Calculated properties

With r²SCAN, we obtain for a suspended 0.74 nm diameter [100]-oriented nanowire of TaN (tantalum(III) nitride) (Fm-3m, No. 225) (18 atoms per unit cell, composition Ta9N9) a mean change in bond length after relaxation, relative to the as-cut structure of 1.6 % and a maximum internuclear distance across the wire of 6.4 angstrom. Calculations on a free-standing 0.48 nm diameter [001] nanowire of TiSi (Pnma) (6 atoms per repeat, as Ti3Si3) with r²SCAN (remark: partly reconstructed from the ideal cut; magnetic here, unlike the bulk, perhaps spuriously) yield a mean change in bond length after relaxation, relative to the as-cut structure of -0.6 %. Calculations on a suspended 1.2 nm diameter [2-1-10]-oriented nanowire of Pd2Al3 (P-3m1, No. 164) (30 atoms per unit cell, composition Al18Pd12) with r²SCAN yield a mean change in bond length after relaxation, relative to the as-cut structure of -0.9 % and a maximum internuclear distance across the wire of 11.4 angstrom.